Within rev-vdW-DF2, tetragonal selenium trioxide [#114] (pressure: 4 GPa) is found to have an effective mass of electrons of 0.50 m_0.